{"compound": "La2Rh2Bi", "space_group": "P4/mbm, no. 127", "method": "DFT (PBEsol)", "volume per atom [Å³/atom]": 23.0}
{"compound": "CeFe2P2", "space_group": "I4/mmm, no. 139", "method": "mBEEF", "remark": "doubtful: it includes the strain energy of another functional's geometry", "formation enthalpy [eV/atom]": -0.86}
{"compound": "MgIr4NiGa2", "space_group": "P4/mmm", "method": "PBEsol+DMFT", "largest lasting magnetic moment of any d shell in the paramagnetic regime [Bohr magnetons]": 0.380, "maximum instantaneous local moment of a d shell [Bohr magnetons]": 1.081}
{"compound": "ZnCPN", "space_group": "Fdd2, no. 43", "method": "hybrid DFT (HSE06)", "computed band gap [eV]": 2.64}
{"compound": "Fr4AuBr3", "space_group": "Cmmm, no. 65", "system": "Cu replacing Au, 1 out of 4", "method": "r²SCAN+D3(BJ)-ATM", "remark": "doubtful: it includes the strain energy of another functional's geometry", "energy of substitution [eV]": 1.83}
{"compound": "Fe3Co7", "space_group": "P-6m2, no. 187", "method": "DFT (PBEsol)", "remark": "doubtful", "lattice parameter along the a axis [Å]": 2.444, "unit-cell parameter c [Å]": 19.73}
{"compound": "Sc2BiTe", "space_group": "R3m, no. 160", "method": "DFT (r2SCAN)", "average DOS within approximately ±0.4 eV of the Fermi level [states/eV per atom]": 0.592}
{"compound": "La5FeAg2", "space_group": "Pbam", "system": "(010) surface, 12.2 Å film", "method": "DFT (PBEsol)", "average DOS within approximately ±0.2 eV of the Fermi level [states/eV per atom]": 0.987}
{"compound": "K2CdGeSe4", "space_group": "I-42m, no. 121", "system": "(100) face, 4.0 Å thin film", "method": "HISS", "electron affinity (EA) [eV]": 3.05}
{"compound": "Pd2CuSn", "space_group": "P4/mmm, no. 123", "system": "Pb replacing Sn, 1 out of 8", "method": "SevenNet-l3i5 (machine-learned potential)", "energy of substitution [eV]": 0.80}
{"compound": "Cd6Zn2SSe7", "space_group": "P3m1, no. 156", "system": "neutral antisite Zn on the Cd sublattice (site 3 of 6), 48-atom supercell, referenced to the pure elements", "method": "SCAN+rVV10", "remark": "doubtful: it includes the strain energy of another functional's geometry", "formation energy [eV]": -0.12}
{"compound": "UWC2", "space_group": "Pnma, no. 62", "system": "(001) face, 11.0 Å thin film", "method": "PET-OMat-S (machine-learned potential)", "E_surf [J/m²]": 2.78}
{"compound": "Nb5Ga3", "space_group": "I4/mcm, no. 140", "system": "(101) face, 11.3 Å thin film", "method": "hybrid DFT (HSE06)", "remark": "doubtful: it includes the strain energy of another functional's geometry", "E_surf [J/m²]": 2.34}
{"compound": "RuRhPt2Al4", "space_group": "P4mm, no. 99", "method": "DFT (PBEsol)", "bulk modulus [GPa]": 210}
{"compound": "Ag2WSe4", "space_group": "I-42m", "system": "sheet, 2 layers", "method": "DFT (LDA)", "electron affinity (EA) [eV]": 4.31}
{"compound": "Ti3AuC", "space_group": "Pm-3m, no. 221", "system": "neutral Au self-interstitial, 40 atoms/cell", "method": "DFT (r2SCAN)", "greatest distance moved by any host atom [Å]": 1.176}
{"compound": "KRhSe2", "space_group": "P-3m1", "system": "(10-10) surface, 9.9 Å film", "method": "optB88-vdW", "remark": "doubtful: it includes the strain energy of another functional's geometry", "E_surf [J/m²]": 0.67}
{"compound": "Au3Ag7Al", "space_group": "P3, no. 143", "system": "neutral Ag vacancy (next to 9 Ag and 3 Au), 33-atom supercell, referenced to the pure elements", "method": "SevenNet-0 (machine-learned potential)", "formation energy [eV]": 0.72}
{"compound": "CoNi2Cu3Al6", "space_group": "Cmmm, no. 65", "system": "neutral Al vacancy (14-fold site), 24-atom supercell, referenced to the pure elements", "method": "DFT (r2SCAN)", "formation energy [eV]": 2.21}
{"compound": "SrSnGeO5", "space_group": "C2/c, no. 15", "system": "Sb replacing Sn, 1 out of 4", "method": "DFT (r2SCAN)", "energy of substitution [eV]": 2.26}
{"compound": "SrLa5Ag6", "space_group": "Cmmm, no. 65", "system": "(010) face, 8.0 Å thin film", "method": "DFT (r2SCAN)", "E_surf [J/m²]": 0.85}
{"compound": "ScInO3", "space_group": "R3, no. 146", "system": "Sn replacing In (site 1 of 2), 1 out of 8", "method": "DFT (r2SCAN)", "energy of substitution [eV]": 1.72}
{"compound": "CrOCl", "system": "N replacing O in a sheet, 25% N-doped", "method": "LAK", "remark": "doubtful", "electron affinity (EA) [eV]": 6.79}
{"compound": "FeIrPt6", "space_group": "C2/m", "system": "Co substituting for Fe, 1 in 4", "method": "DFT (PBEsol)", "average DOS within approximately ±0.4 eV of the Fermi level [states/eV per atom]": 1.018, "spin polarization near E_F [%]": -0.77, "total spin moment m_s of the cell [Bohr magnetons]": 16.98, "maximum local spin moment [Bohr magnetons]": 3.185}
{"compound": "Sr2Cu6As5", "space_group": "I4/mmm, no. 139", "system": "neutral antisite Cu on the As sublattice (site 2 of 3), 26 atoms/cell", "method": "r²SCAN+SOC", "average DOS within approximately ±0.4 eV of the Fermi level [states/eV per atom]": 0.275}
{"compound": "YSc2Al", "space_group": "P4mm, no. 99", "method": "WC", "remark": "doubtful: it includes the strain energy of another functional's geometry", "formation enthalpy [eV/atom]": -0.19}
{"compound": "MoSi5C6", "space_group": "P3m1, no. 156", "system": "Ga replacing Si (site 4 of 5), 1 out of 20", "method": "DFT (PBEsol)", "average DOS within approximately ±0.4 eV of the Fermi level [states/eV per atom]": 0.210}
{"compound": "trirutile Ta2VO6", "system": "(100) face, 7.1 Å thin film", "method": "DFT (r2SCAN)", "remark": "not the ground state", "E_surf [J/m²]": 1.37}
{"compound": "LaAuAl6", "space_group": "P4/mmm", "method": "WC", "computed band gap [eV]": 0.00}
{"compound": "matlockite-type YOCl", "system": "neutral Li interstitial, 24 atoms/cell", "method": "DFT (r2SCAN)", "total spin moment m_s of the cell [Bohr magnetons]": 1, "maximum local spin moment [Bohr magnetons]": 0.107}
{"compound": "ordered Sn0.125Ge0.5625Si0.3125", "space_group": "Cm, no. 8", "system": "Bi replacing Ge (site 2 of 9), 1 out of 27", "method": "hybrid DFT (HSE06)", "energy of substitution [eV]": 1.70}
{"compound": "Pd2InS3", "space_group": "P-3m1, no. 164", "system": "C replacing S, 1 out of 18", "method": "r²SCAN+SOC", "average DOS within approximately ±0.4 eV of the Fermi level [states/eV per atom]": 0.331}